Calculated properties

ωB97M-V//r2SCAN+rVV10 run on otherwise hydrogen-covered silicon (110) surface, reaction SiH2Cl* + H* → SiH2* + HCl(g) (elimination from an adsorbed fragment; the group's Cl leaves with the other site's H, and its Si atom bonds to that site) at two bonded surface atoms (Si-SiH2Cl and Si-H), surface cell area 1.25 nm² (remark: not checked against measurements) finished: reaction energy (to the separated products) = 2.65 eV, reaction energy (to the adsorbed products, before desorption) = 2.47 eV, desorption energy of the gaseous product = 0.18 eV
transition-state theory on rev-vdW-DF2//r2SCAN+rVV10 run on a-SiO2 surface with OH coverage of 4.1 nm⁻², etch step (*O)2SiF2 + MeOH(g) → (*O)SiF2(OCH3) + *OH (MeOH breaking the Si-O back bond; once the site has reacted with 1 HF), 1.45 nm² slab cell, reaction at the Si with starting bonds of 1.57 and 1.58 Å to F and 1.59 and 1.61 Å to O, of which the 1.61 Å one is cleaved (remark: r2SCAN+rVV10 missed its lab check on barriers; a higher saddle may lie on the way; one patch of a glass that a learned potential made; one site of one small amorphous model; the surface is metastable, as it has a lower form) finished: log10 of the rate of crossing the barrier in s⁻¹ (from the gas at 1 Torr, per free site, 250 °C) = -4.6, log10 of the rate of crossing the barrier in s⁻¹ (from the gas at 1 Torr, per free site, 600 °C) = -2.0, log10 of the rate constant of crossing the barrier in s⁻¹ (from the adsorbed state, 25 °C) = -11.5, log10 of the rate constant of crossing the barrier in s⁻¹ (from the adsorbed state, 250 °C) = -1.5, log10 of the rate constant of crossing the barrier in s⁻¹ (from the adsorbed state, 600 °C) = 3.8
r2SCAN-D4/SMD//B3LYP-D4 with no outer waters run on reaction of [As(OH)3] with C6H6O2 in water to give [As(C6H4O2)(OH)] and 2 H2O, ligand, in any protonation state: catecholate (remark: not checked against measurements, and ωB97M-V/SMD's mean absolute error on binding constants is 8.1 log units) finished: log10 of the equilibrium constant at 25 °C = 0.5
CCSD(T)//ωB97X-D3(BJ) run on SiF3 + O⁺ + 2e⁻ channel in the electron ionization of gas-phase SiF3O (remark: not checked against measurements) finished: thermochemical threshold energy at 0 K = 18.44 eV
r2SCAN ΔSCF on r2SCAN+rVV10 geometries run on amorphous InGaZnO4 surface at a coverage of 6.9 OH per nm², F atom (in ClF; bonded to Cl; accepting an H bond from O) of reacted ClF3 (split into ClF2O (with O from the slab, on In) and F (on In)), surface concentration Γ = 0.86 nm⁻² (remark: its lab check passed, but had no case like this; one small patch, and a learned potential made the glass; the surface is metastable, as it has a lower form; other products may be lower; less sure, as electrons probably drifted into a level that the hole pulls down) finished: core-level F 1s binding energy (from the vacuum level of the adsorbate-free surface, calibrated to one measured line) = 689.29 eV
r2SCAN-D4/SMD//B3LYP-D4 with no outer waters run on the aqueous equilibrium [Sn(H2O)5]²⁺ + C2H7NO ⇌ [Sn(C2H8NO)(OH)(H2O)3]²⁺ + H2O, ligand, in any protonation state: ethanolamine (remark: the same calculation in ωB97M-V/SMD missed its lab check; the method's mean absolute error on like measurements is 8.8 log units) finished: log10 of the binding constant at 25 °C = 8.5
r2SCAN ΔSCF on r2SCAN+rVV10 geometries run on surface-hydroxylated m-HfO2(001) (7.6 OH_br/nm²), C atom (in C6H18N3Sn; bonded to 3 H and N; C-N 1.47 Å) of the adsorbed product of the step O-H* + Sn(NMe2)4 → O-Sn(NMe2)3* + HNMe2, surface concentration Γ = 0.95 nm⁻² (remark: its lab check passed, but had no case like this; the product may have lower forms) finished: core-level C 1s binding energy (from the vacuum level of the adsorbate-free surface, calibrated to one measured line) = 290.52 eV
GGA-PBEsol run on hexagonal ruthenium (Ru) (space group P63/mmc, No. 194), molybdenum as a solute on the (0001) face, Mo substituting for a step-edge Ru atom at the close-packed A step (square microfacet), one per 8.1 Å of step, unreconstructed vicinal (01-19) surface, alternating A and B steps, mean terrace width 10.5 Å (remark: converged only to about 0.04 eV) finished: change in the work function from the clean surface's = -0.04 eV
PBE0-D3(BJ)/SMD//B3LYP-D4 run on Sn–O bond-breaking step in the wet etching of SnO2 (modeled by the Sn(OH)3-OSn(OH)3 cluster) by CH3COOH(aq), 3 added explicit waters, c(etchant) = 1 mol/L, via initial addition of the new group to the metal (remark: this method missed its lab check; the metal has fewer neighbors than in many solids, so may react far more easily than its film; the metal may hold too few waters; ωB97M-V's barriers on metals are below measured ones; forms with a further bridge, which can be much lower, were left out) finished: Gibbs energy barrier at 25 °C (largest rise from the reactants or any minimum reached first) = 51.8 kJ/mol, log10 of the Eyring rate per bond in s⁻¹ (25 °C, 1 mol/L of etchant) = 3.7
vdW-DF2 run on adsorbed F2 on clean Pnma NiSi(010), with b the shortest cell edge, coverage 0.89 per nm², reacted: split into 2 × F (on Si), 1 F-F bond opened (remark: the thin slab distorts; the surface is metastable, as it has a lower form) finished: shortest bond from adsorbate F to surface Si = 1.64 Å
LAK on r2SCAN geometries run on Ga2O3 (amorphous), O atom (bonded to 3 Ga; 2.99 Å from the defect) at interstitial H (charge +1; as a hydroxyl; nearest metals Ga at 2.4 Å, Ga at 2.5 Å, Ga at 2.7 Å, Ga at 3.1 Å and Ga at 3.3 Å) (remark: such values missed their lab check; a learned potential made the glass; includes a lasting rearrangement of the glass) finished: quadrupole coupling C_Q of ¹⁷O = 5.53 MHz
r2SCAN + T-matrix and Boltzmann transport run on rutile GeO2 (space group P42/mnm), Cl on O's site, charge +1, no free-carrier scattering, 1e20 defects/cm³ (remark: this method missed its lab check on dopants that give free carriers; rough, as an atom is too loosely held to be harmonic) finished: mean phonon-defect scattering rate from the mass change alone (1.5 THz) = 0.011 ns⁻¹, mean phonon-defect scattering rate from the mass change alone (2 THz) = 0.036 ns⁻¹, mean phonon-defect scattering rate from the mass change alone (3 THz) = 0.19 ns⁻¹, mean phonon-defect scattering rate from the mass change alone (4 THz) = 0.63 ns⁻¹, mean phonon-defect scattering rate from the mass change alone (6 THz) = 13 ns⁻¹, mean phonon-defect scattering rate from the mass change alone (8 THz) = 27 ns⁻¹
B2GP-PLYP-D3(BJ)//ωB97X-D3(BJ) run on the gas-phase dissociation MoSCl3 → MoSCl2 + Cl (remark: not checked against measurements; spin-contaminated) finished: bond dissociation energy at 0 K = 3.65 eV
HISS run on regular Ge-Ge bond near the GeO2/Ge(001) interface, 1.1 Å into the Ge from interface 1, total charge 0, reaction: Ge-Ge + H2 → Ge-H + H-Ge (remark: one path at one site in one model; not checked against measurements) finished: energy of the transition state relative to the neutral site alone and H2 in the gas = 3.16 eV, energy of the final state relative to the neutral site alone and H2 in the gas = 1.32 eV
r2SCAN+rVV10 run on clean NiAl(110) with adsorbed TiBr4, coverage 1.08 × 10¹⁴ cm⁻², molecular state finished: net Bader charge on the adsorbate = -1.03 e, work function change on adsorption = -0.02 eV
r2SCAN+rVV10 on r2SCAN geometries run on interstitial K in a-SiCN:H with 39 at.% H, charge q = +1, EF − E_VBM = Eg/2, mean of the per-cell minimum-energy sites (remark: not checked against measurements; the glass is a bond-switching model; the glass settled further in some cells) finished: solution energy (against bulk K) = -0.95 eV, solution energy (against a free K atom) = -1.87 eV
ωB97M-V/SMD//B3LYP-D4 run on the aqueous cleavage of the Si-Cl bond of SiCl2(OH)-Cl by F⁻, 3 further explicit waters, etchant at 1 mol/L, associative path (remark: this method missed its lab check) finished: Gibbs energy barrier at 25 °C (largest rise from the reactants or any minimum reached first) = 34.2 kJ/mol, log10 of the Eyring rate per bond in s⁻¹ (25 °C, 1 mol/L of etchant) = 6.8, log10 of the second-order Eyring rate constant per bond in L mol⁻¹ s⁻¹ (25 °C, dilute limit) = 6.8
HSE run on diamond-cubic Ge (space group Fd-3m), interstitial C, in its lowest form at each charge (remark: the spin is unsure) finished: transition level above valence band (+1/0) = 0.29 eV, pressure coefficient of the transition level's height above the valence band (+1/0) = -11 meV/GPa, pressure coefficient of the transition level's depth below the conduction band (+1/0) = 62 meV/GPa
ωB97M-V//PBE0-D3(BJ) run on the gas-phase reaction (CH3)2NNH2 → CH3NNH2 + CH3 (remark: not checked against measurements) finished: reaction enthalpy at 298 K = 266.9 kJ/mol
LAK + Boltzmann transport with a constant mean free path run on hexagonal GaMgY (space group P-62m, No. 189), at the r2SCAN equilibrium geometry (remark: not checked against measurements) finished: transverse orbital magnetoresistance Δρ/ρ (averaged over three axes, with field times mean free path at 100 T nm) = 2.4 %, transverse orbital magnetoresistance Δρ/ρ (averaged over three axes, with field times mean free path at 1000 T nm) = 110 %, longitudinal orbital magnetoresistance Δρ/ρ (averaged over three axes, with field times mean free path at 100 T nm) = 0.70 %, longitudinal orbital magnetoresistance Δρ/ρ (averaged over three axes, with field times mean free path at 1000 T nm) = 13 %
DD-RSH-CAM run on cubic Y2O3 (space group Ia-3), Ag on Y's site, on the 8a site with 6 O neighbours at a mean 2.28 Å finished: distance from the Ag atom to its nearest neighbour, O (charge -1) = 2.26 Å, displacement of the Ag atom from the lattice site (charge -1) = 0.00 Å, distance from the Ag atom to its nearest neighbour, O (charge -2) = 2.51 Å, displacement of the Ag atom from the lattice site (charge -2) = 0.06 Å, distance from the Ag atom to its nearest neighbour, O (charge -4) = 2.72 Å, displacement of the Ag atom from the lattice site (charge -4) = 1.03 Å
optB88-vdW//rev-vdW-DF2 run on loss of one Cl atom from adsorbed BCl2 to the Rh(111) surface, leaving BCl* and Cl* (remark: the same calculation in rev-vdW-DF2 missed its lab check) finished: activation barrier from the adsorbed reactant = 0.18 eV
r²SCAN run on amorphous indium zinc oxide with an atomic In:Zn ratio of 1:1, In atom (with a share of the trapped electrons; neighbours O at 2.06, 2.23, 2.24 and 2.26 Å; nearest metal Zn at 2.73 Å; 4.39 Å from the defect) at interstitial H (charge -1; as a hydroxyl; nearest metals Zn at 2.4 Å, Zn at 2.5 Å, In at 2.5 Å, In at 2.6 Å and In at 2.7 Å) (remark: a learned potential made the glass; it may ionize in a larger cell; metals trap two of the electrons, and in HSE06 such forms are almost never as stable as charge +1; includes a lasting rearrangement of the glass) finished: gain of s electrons in the atom's sphere (relative to the same atom without the defect) = 0.10
PBEsol on rescaled r2SCAN geometries run on cubic nickel disilicide (NiSi2) (space group Fm-3m, No. 225), isolated [100] nanowire with a diameter of 0.43 nm, made, 6 atoms per unit cell, composition Ni2Si4 (remark: this method missed its lab check on elements' work functions; partly reconstructed from the ideal cut; counted from a Fermi level inside its gap) finished: work function = 4.34 eV